DFT results

[r²SCAN+rVV10] InMg3Ni2Rh2 (Fmmm, no. 69), -3% biaxial strain in the (100) plane: volume = 14.1 Å³/atom
[LDA] WZn3N4 (I-42m, no. 121), -2% biaxial strain in the (100) plane: energy relative to the unstrained cell = 5.892 meV/atom, mean in-plane stress, positive in tension = -4.065 GPa
[LDA] InLaO3 (P6_3/mmc, no. 194), at 16 GPa: theoretical smallest direct gap = 2.804 eV
[r²SCAN] SnAl3Ta2 (Fmmm, no. 69): lattice constant a = 5.635 Å, lattice constant b = 9.511 Å, lattice constant c = 9.720 Å, density = 7.160 g/cm³, mean distance to the nearest neighbour = 2.779 Å
[r²SCAN] chalcopyrite GaCuTe2, +1.5% uniaxial strain along [001]: volume = 27.5 Å³/atom
[r²SCAN] Au5Ni (P4/mmm): theoretical band gap = 0.00 eV
[MACE-MPA-0 (machine-learned potential)] RbCd4P2As (R-3m), +0.5% biaxial strain in the (0001) plane: energy relative to the unstrained cell = 0.351 meV/atom, mean in-plane stress, positive in tension = 0.414 GPa
[optB86b-vdW] Al2AuPt2Ru (P-4m2, no. 115): formation energy = -0.21 eV/atom
[r²SCAN+rVV10] SnPbNa2Cl6 (R3, no. 146): formation energy = -1.63 eV/atom
[HSE] InPd3 (Pm-3m, no. 221) (remark: without LO-TO splitting): highest zone-center phonon = 193 cm-1
[DD-r²SCANH] AlGa4As5 (R3m, no. 160): theoretical band gap = 1.58 eV [observed: Al0.2Ga0.8As (alloy, F-43m): band gap 1.76 eV (film, low temperature, -400 mV bias, photocurrent onset)]
[HSE] quartz (SiO2) (P3_221, no. 154): theoretical band gap = 7.81 eV [observed: band gap 9.3 eV (quartz, single crystal, 298 K, indirect)]